First-principles data

DFT (r2SCAN) predicts that hexagonal Ta$_{2}$Ga$_{2}$N (P6$_{3}$/mmc, No. 194) has a G-modulus of 86 GPa and a Young's modulus of 223 GPa. DFT (r2SCAN) predicts that tetragonal Ag$_{2}$O(SO$_{4}$)$_{2}$ (I4$_{1}$md, No. 109) has a G-modulus of 7 GPa and a Young's modulus of 18 GPa.